{"compound": "monoclinic zirconia", "space_group": "P2₁/c", "system": "C_O–F_O pair, charge 0, spin 1/2, on the O site with 4 Zr at a mean 2.21 Å and the O site with 3 Zr at a mean 2.09 Å, about C1 symmetry, nucleus: Zr with 6 O at 2.08 to 2.26 Å and 1 C at 2.27 Å, 2.27 Å from the atom with the most spin", "method": "DD-PBE0 on HSE06 geometries", "remark": "this charge is never the stable one; the isotropic part is numerically unsure by about 3 MHz; the isotropic part lacks core polarization", "⁹¹Zr Fermi contact term A_iso [MHz]": -39.8}